{"compound": "film of high-temperature BaSiO3 (001) on cubic CaS (100)", "method": "r2SCAN+rVV10 with HSE06 band edges", "valence band lineup (BaSiO3 measured from CaS) [eV]": -2.16, "conduction band lineup (BaSiO3 measured from CaS) [eV]": 0.907}
{"compound": "film of mullite-type Bi2Al4O9 (100) on tetragonal BaTiO3 (110)", "method": "r2SCAN+rVV10 with HSE06 band edges", "valence band lineup (Bi2Al4O9 measured from BaTiO3) [eV]": 0.196, "conduction band lineup (Bi2Al4O9 measured from BaTiO3) [eV]": 0.771}
{"compound": "film of cubic Na2Se (110) on antifluorite Na2O (110)", "method": "r2SCAN+rVV10 with HSE06 band edges", "valence band lineup (Na2Se measured from Na2O) [eV]": -0.168, "conduction band lineup (Na2Se measured from Na2O) [eV]": -0.812}
{"compound": "film of mullite-type Bi2Al4O9 (010) on rhombohedral Bi2GeTe4 (0001)", "method": "r2SCAN+rVV10 with HSE06 band edges", "valence band lineup (Bi2Al4O9 measured from Bi2GeTe4) [eV]": -1.23, "conduction band lineup (Bi2Al4O9 measured from Bi2GeTe4) [eV]": 2.28}
{"compound": "film of hexagonal CdSe (10-10) on cubic LaP (100)", "method": "r2SCAN+rVV10 with HSE06 band edges", "valence band lineup (CdSe measured from LaP) [eV]": -0.969, "conduction band lineup (CdSe measured from LaP) [eV]": 0.414}
{"compound": "film of t-HfO2 (100) on monoclinic ScNbO4 (110), lattice match 2", "method": "r2SCAN+rVV10 with HSE06 band edges", "valence band lineup (HfO2 measured from ScNbO4) [eV]": 0.466, "conduction band lineup (HfO2 measured from ScNbO4) [eV]": 1.63}
{"compound": "film of rhombohedral IrF3 (10-11) on trirutile-type MgTa2O6 (100)", "method": "r2SCAN+rVV10 with HSE06 band edges", "valence band lineup (IrF3 measured from MgTa2O6) [eV]": 2.08, "conduction band lineup (IrF3 measured from MgTa2O6) [eV]": 0.862}
{"compound": "film of tetragonal LaOF (101) on orthorhombic BaZnOS (011), lattice match 2", "method": "r2SCAN+rVV10 with HSE06 band edges", "valence band lineup (LaOF measured from BaZnOS) [eV]": -2.44, "conduction band lineup (LaOF measured from BaZnOS) [eV]": 0.578}